Within GGA-PBEsol, the (001) face of TbAgTe₂ (P-42₁m) (film thickness 9.4 Å) (remark: not the ground state) is found to have a ⟨dNN⟩ of 2.894 Å, a slab thickness d between the centres of the outermost atoms of 7.577 Å and a separation of the closest pair of atoms of 2.869 Å.
The (100) face of Ba₃Pd₇In₂ (C2/m) (film thickness 14.0 Å) was studied in r²SCAN, where its ⟨dNN⟩ equals 2.842 Å, its slab thickness d between the centres of the outermost atoms equals 13.19 Å and its separation of the closest pair of atoms equals 2.665 Å.
The (11-20) face of ScAg₂InO₄ (P-3m1) (film thickness 8.1 Å) was studied in HSE06, where its ⟨dNN⟩ equals 2.048 Å, its slab thickness d between the centres of the outermost atoms equals 6.629 Å and its separation of the closest pair of atoms equals 1.985 Å.
Within r²SCAN, the (110) face of TaFeRhZn (F-43m) (film thickness 6.4 Å) is found to have a ⟨dNN⟩ of 2.547 Å, a slab thickness d between the centres of the outermost atoms of 4.664 Å and a separation of the closest pair of atoms of 2.514 Å.
Within HSE06, the (10-10) face of CsMnBr₃ (P6₃/mmc) (film thickness 19.6 Å) (remark: not the ground state) is found to have a ⟨dNN⟩ of 2.912 Å, a slab thickness d between the centres of the outermost atoms of 17.70 Å and a separation of the closest pair of atoms of 2.667 Å.
Within r²SCAN, the (11-20) face of CrIr (P-6m2) (film thickness 4.0 Å) (remark: doubtful: the cells may be in different spin or electronic states, so their differences needn't come from the stated change) is found to have a ⟨dNN⟩ of 2.627 Å, a slab thickness d between the centres of the outermost atoms of 3.381 Å and a separation of the closest pair of atoms of 2.574 Å.
The (001) surface of LiPoO2Br (P21/m) (21.5 Å film) was studied in HSE06, where its ⟨dNN⟩ equals 2.138 Å, its slab thickness d between the centres of the outermost atoms equals 20.25 Å and its separation of the closest pair of atoms equals 1.889 Å.
Within r²SCAN, the (100) face of FePt₄ (I4/m) (film thickness 12.2 Å) is found to have a ⟨dNN⟩ of 2.676 Å, a slab thickness d between the centres of the outermost atoms of 11.35 Å and a separation of the closest pair of atoms of 2.635 Å.
Within HSE06, the (010) face of KNaTl₂O₂ (Cm) (film thickness 3.5 Å) is found to have a ⟨dNN⟩ of 2.233 Å, a slab thickness d between the centres of the outermost atoms of 4.844 Å and a separation of the closest pair of atoms of 2.181 Å.
Within r²SCAN, the (100) surface of SrHg2In2 (I4/mmm) (9.1 Å film) is found to have a ⟨dNN⟩ of 3.005 Å, a slab thickness d between the centres of the outermost atoms of 7.260 Å and a separation of the closest pair of atoms of 2.858 Å.
The (11-20) face of AgBr₃ (R-3m) (film thickness 6.3 Å) was studied in r²SCAN, where its ⟨dNN⟩ equals 2.601 Å, its slab thickness d between the centres of the outermost atoms equals 4.328 Å and its separation of the closest pair of atoms equals 2.538 Å.
The (10-10) face of In₃Sb₂ (P-3m1) (film thickness 12.7 Å) was studied in r²SCAN, where its ⟨dNN⟩ equals 2.939 Å, its slab thickness d between the centres of the outermost atoms equals 11.38 Å and its separation of the closest pair of atoms equals 2.832 Å.
Within HSE06, the (010) face of Cs₂LiSb (Cmcm) (film thickness 13.1 Å) is found to have a ⟨dNN⟩ of 3.173 Å, a slab thickness d between the centres of the outermost atoms of 12.65 Å and a separation of the closest pair of atoms of 2.598 Å.
Within r²SCAN, the (111) face of Ca₂Rh (Fm-3m) (film thickness 3.9 Å) is found to have a ⟨dNN⟩ of 3.012 Å, a slab thickness d between the centres of the outermost atoms of 2.180 Å and a separation of the closest pair of atoms of 3.012 Å.
Within r²SCAN, the (100) surface of Ti5ZnSb2 (I4/mcm) (10.4 Å film) is found to have a ⟨dNN⟩ of 2.670 Å, a slab thickness d between the centres of the outermost atoms of 8.966 Å and a separation of the closest pair of atoms of 2.585 Å.
The (010) face of ordered Hf₀.₂₅Ti₀.₇₅Si (Pmc2₁) (film thickness 10.1 Å) was studied in r²SCAN, where its ⟨dNN⟩ equals 2.474 Å, its slab thickness d between the centres of the outermost atoms equals 9.203 Å and its separation of the closest pair of atoms equals 2.362 Å.
The (100) face of ordered W₀.₂₅Mo₀.₇₅C (Pmn2₁) (film thickness 4.3 Å) was studied in r²SCAN, where its ⟨dNN⟩ equals 2.070 Å, its slab thickness d between the centres of the outermost atoms equals 2.705 Å and its separation of the closest pair of atoms equals 2.027 Å.
The (100) surface of AlSb (P42/mnm) (11.2 Å film) was studied in HSE06, where its ⟨dNN⟩ equals 2.645 Å, its slab thickness d between the centres of the outermost atoms equals 7.873 Å and its separation of the closest pair of atoms equals 2.605 Å.
Within GGA-PBEsol, a (110) thin film of Ru₄CuAl₅ (~9 Å slab cut parallel to {310} of the cubic parent structure, with Ni occupying the outermost Ru sites) is found to have a ⟨dNN⟩ of 2.480 Å, a vertical height h between the lowest and highest atoms of 8.150 Å and a minimum distance d_min from a substitution site to any atom in the rest of the slab of 2.398 Å.
The (100) face of Ba₂CuO₃ (Immm) (film thickness 5.6 Å) was studied in r²SCAN, where its ⟨dNN⟩ equals 2.120 Å, its slab thickness d between the centres of the outermost atoms equals 3.876 Å and its separation of the closest pair of atoms equals 1.966 Å.
Within r²SCAN, the (010) face of Ti₂Cu₃Al (Cmmm) (film thickness 12.7 Å) is found to have a ⟨dNN⟩ of 2.545 Å, a slab thickness d between the centres of the outermost atoms of 10.80 Å and a separation of the closest pair of atoms of 2.466 Å.
Within GGA-PBEsol, the (110) face of FeF₂ (C2/m) (film thickness 9.2 Å) (remark: not the ground state) is found to have a ⟨dNN⟩ of 1.979 Å, a slab thickness d between the centres of the outermost atoms of 8.472 Å and a separation of the closest pair of atoms of 1.893 Å.
A (11-20) thin film of MgYPt₄Al₂ (film thickness ~9 Å, plane indexed on the ordered lattice, Cd replacing the outermost Mg atoms) was studied in GGA-PBEsol, where its ⟨dNN⟩ equals 2.588 Å, its vertical height h between the lowest and highest atoms equals 8.092 Å and its minimum distance d_min from a substitution site to any atom in the rest of the slab equals 2.678 Å.
The (10-10) face of KYTe₂ (R-3m) (film thickness 5.1 Å) was studied in r²SCAN, where its ⟨dNN⟩ equals 3.119 Å, its slab thickness d between the centres of the outermost atoms equals 5.173 Å and its separation of the closest pair of atoms equals 2.890 Å.